HSE06 hybrid DFT gives RbLiIrCl6 [P312, no. 149] a computed minimum direct band gap of 1.27 eV. r2SCAN meta-GGA predicts that Th2PuS3 [C2/m, no. 12] has a resistivity–mean free path product along the worst axis of 38.1 ×10⁻¹⁶ Ω m². r²SCAN+U+rVV10 predicts that K2CuVCl6 [C2] has a conduction-band effective mass of 2.50 m_0. r2SCAN meta-GGA predicts that Y6FeGe2 [P-62m, no. 189] has a resistivity–mean free path product along the worst axis of 54.7 ×10⁻¹⁶ Ω m² and a transport spin polarization Pt of 24 %.